Simulation summary

crystal & space group & case & method & remark & formation energy [eV] \\
\hline
Bi3SbS3Te3 & - & neutral S vacancy (next to 5 Bi and 1 Sb) in a sheet, 20-atom cell, from the pure elements & r²SCAN & doubtful: it includes the strain energy of another functional's geometry & 1.89 \\
In3Ga2AlP6 & P3m1 & neutral Al-on-In antisite (site 3 of 3), 36-atom cell, from the pure elements & PBE+D4 & doubtful: it includes the strain energy of another functional's geometry & -0.80 \\
CuPt-ordered Ga2PAs & R3m & neutral Ga vacancy (next to 3 As and 1 P), 28-atom cell, from the pure elements & GGA-PBE & doubtful & 3.34 \\
GeHf5N8 & I-4 & neutral H interstitial, 28-atom cell, from the pure elements & r2SCAN+rVV10 & doubtful: it includes the strain energy of another functional's geometry & 0.86 \\
B1 PbSe & - & neutral Pb vacancy, 32-site supercell, μ_Pb at the Pb-rich limit & LAK & doubtful: it includes the strain energy of another functional's geometry & 2.87 \\
InAl2N3 & Cm & neutral N vacancy (site 3 of 6), 36-site supercell, all Δμ = 0 relative to the elemental phases & PET-OMat-S+D3(BJ) (machine-learned potential) & - & 3.67 \\
HfPtS2Se2 & Pm & neutral Pt on the S site (next to 1 Hf and 2 Pt), 24-site supercell, all Δμ = 0 relative to the elemental phases & rev-vdW-DF2 & - & 1.58 \\
antiperovskite Na3OCl & - & neutral O vacancy, 35-site supercell, all Δμ = 0 relative to the elemental phases & LDA & - & 5.42 \\
BaAgBi & P63/mmc & neutral Ba vacancy, 24-site supercell, all Δμ = 0 relative to the elemental phases & WC & doubtful: it includes the strain energy of another functional's geometry & 4.48 \\
rutile NiF2 & P42/mnm & neutral Ni vacancy, 24-site supercell, μ_Ni at the Ni-rich limit & GGA-PBEsol & doubtful & 2.42 \\
In2Bi & P63/mmc & neutral Bi on the In site (14-fold site), 36-site supercell, μ_In at the In-rich limit & PET-MAD-S 1.6 (machine-learned potential) & - & 0.26 \\
Ta2Si & Fm-3m & neutral Ta vacancy, 24-site supercell, μ_Si at the Si-rich limit & r²SCAN & doubtful: it includes the strain energy of another functional's geometry & 1.10 \\
PdNiSi4 & R-3m & neutral Ni-on-Si antisite (10-fold site), 24-atom cell, from the pure elements & PET-OMat-S (machine-learned potential) & doubtful: it relaxed to a cell whose proportions differ from the given one's by over 8% & -0.65 \\
rocksalt ZrN & Fm-3m & neutral N vacancy, 32-site supercell, μ_N at the N-rich limit & r²SCAN & doubtful & 3.57 \\
Mg2SeTe & Pmn21 & neutral Se-on-Te antisite, 32-atom cell, from the pure elements & LDA & doubtful: it includes the strain energy of another functional's geometry & -0.66 \\
In2Ga2AlP5 & Cm & neutral P on the Ga site (site 1 of 2), 30-site supercell, all Δμ = 0 relative to the elemental phases & PBE+D3(BJ) & doubtful: it includes the strain energy of another functional's geometry & 2.59 \\
GeSi2O6 & C2 & neutral O vacancy (site 2 of 3), 36-atom cell, from the pure elements & r²SCAN & - & 4.41 \\
ZrNBr & Pmmn & neutral Br vacancy, 24-site supercell, all Δμ = 0 relative to the elemental phases & r2SCAN+D3(BJ) & - & 4.23 \\
InGaZnO4 & Imma & neutral O vacancy (next to 1 Ga, 2 In and 1 Zn), 28-site supercell, all Δμ = 0 relative to the elemental phases & SevenNet-l3i5 (machine-learned potential) & - & 4.20 \\
MgV2O6 & Amm2 & neutral O vacancy (1-fold site), 36-site supercell, all Δμ = 0 relative to the elemental phases & GGA-PBEsol & - & 3.70 \\
Mg3ZnS3O & Amm2 & neutral Mg vacancy (next to 2 O), 32-site supercell, all Δμ = 0 relative to the elemental phases & SevenNet-l3i5+D3(BJ) (machine-learned potential) & - & 4.64 \\
MoN & P31c & neutral O at an interstitial site, 48-site supercell, μ_N at the N-rich limit & r²SCAN & - & 3.33 \\
ordered Ge0.75Si0.25 & P-6m2 & neutral Ge vacancy (site 3 of 3), 32-site supercell, μ_Ge at the Ge-rich limit & r²SCAN & - & 2.55 \\
TiMo7N8 & P3m1 & neutral Ti-on-Mo antisite (site 1 of 3), 32-atom cell, from the pure elements & GGA-PBE & - & -2.33 \\
SnCSi & P3m1 & neutral C vacancy (next to 1 Si), 24-site supercell, all Δμ = 0 relative to the elemental phases & MACE-MPA-0 (machine-learned potential) & - & 0.24 \\
hexagonal close-packed Ag & - & neutral Ag interstitial, 36-site supercell, all Δμ = 0 relative to the elemental phases & GGA-PBEsol & - & 3.73 \\
MgCu2ZrC2 & P4/mmm & neutral Cu vacancy, 24-site supercell, all Δμ = 0 relative to the elemental phases & PET-MAD-S 1.6 (machine-learned potential) & - & 1.96 \\
hexagonal LiO & - & neutral O vacancy, 32-site supercell, μ_Li at the Li-rich limit & GGA-PBEsol & - & -2.10 \\
HgGeSb2Te5 & P3m1 & neutral Sb interstitial, 36-site supercell, all Δμ = 0 relative to the elemental phases & MACE-MPA-0 (machine-learned potential) & doubtful: it includes the strain energy of another functional's geometry & 1.71 \\
BaPbSn2O6 & Amm2 & neutral O vacancy (2-fold site), 30-site supercell, all Δμ = 0 relative to the elemental phases & revPBE+D3(BJ) & doubtful: it includes the strain energy of another functional's geometry & 3.21 \\
wurtzite ZnS & P63mc & neutral Zn vacancy, 36-site supercell, μ_Zn at the Zn-rich limit & MACE-MPA-0 (machine-learned potential) & - & 3.41 \\
TiSiC2 & R3m & neutral C on the Si site, 28-site supercell, all Δμ = 0 relative to the elemental phases & MACE-MPA-0 (machine-learned potential) & - & 3.63 \\